Ga3As2Sb (P3m1), -2% biaxial strain in the (0001) plane by PBE -> relative change in the (0001) interplanar spacing 0.899 %
CdMnCl$_4$, atomically thin sheet by LDA+U -> total magnetic moment per atom 0.83 Bohr magnetons per atom
Al$_3$AsSb$_2$ (P3m1, trigonal), under biaxial strain of -3% in the (10$\bar{1}$0) plane, other dimensions fixed by revTPSS -> direction-averaged hole mass m$_h$ (harmonic mean) 0.229 m_0, energy difference ΔE with respect to the unstrained lattice 23.24 meV per atom, average in-plane stress (tensile positive) -4.795 GPa
AgLaOS (P3m1, trigonal) by PBE -> density 5.474 g/cm3, mean NN distance 2.423 Å, lattice constant a 4.196 Å, length of lattice vector c 5.865 Å, average S-site bond length (3 nearest neighbors) 2.423 Å [observed: AgLaOS (P4/nmm): density 6.3 g/cm³ (directly measured, not from X-ray cell, measured density)]
ordered Sn$_{0.25}$Ge$_{0.625}$Si$_{0.125}$ (R3m, rhombohedral), under biaxial strain of -3% in the (0001) plane by PBEsol -> mean atomic volume 24.2 Å3/atom
ordered Hf$_{0.75}$Zr$_{0.25}$O$_2$ (Amm2, orthorhombic) by SevenNet-0 (machine-learned potential) -> mean atomic volume 11.4 Å3/atom
GeSi$_6$C (Pm, monoclinic), under biaxial strain of +1% in the (010) plane by PBEsol -> longest C–X distance (X = first-shell neighbor) 2.119 Å, relative change in the (010) interplanar spacing -0.696 %
CoIr (R$\bar{3}$m, rhombohedral), under biaxial strain of -1.6% in the (0001) plane by PBEsol -> relative change in the (0001) interplanar spacing 0.793 %
Ag2MgGeS4 (I-4) by PBE+D3(BJ) -> calculated band-gap energy 1.16 eV
ordered Hg$_{0.25}$Mg$_{0.75}$S$_{0.75}$Se$_{0.25}$ (P3m1, trigonal) by PBE -> mean atomic volume 24.9 Å3/atom
Co3S4 (Fd-3m) by LDA (remark: doubtful: it includes the strain energy of another functional's geometry) -> E$_f$ -0.69 eV/atom [observed: formation enthalpy -359 kJ/mol (cubic, 298 K)]
Pd$_3$Ag$_5$ (I4/mmm, tetragonal) by PBE -> density 10.63 g/cm3, mean NN distance 2.862 Å, lattice constant a 5.789 Å, length of lattice vector c 8.004 Å, average Ag-site bond length (12 nearest neighbors) 2.873 Å
NbWSi (P-62m) by WC -> E$_f$ -0.47 eV/atom
CdGe$_2$I$_6$ (P$\bar{3}$m1, trigonal) by r2SCAN+rVV10 -> calculated minimum direct band gap 2.357 eV
GeSb$_2$Se$_2$Te$_2$ (R3m, rhombohedral), under biaxial strain of +0.8% in the (0001) plane by rev-vdW-DF2 -> mean atomic volume 28.7 Å3/atom
AlBNP (P$\bar{6}$m2, hexagonal) by PBE+D3 -> E$_f$ -0.48 eV/atom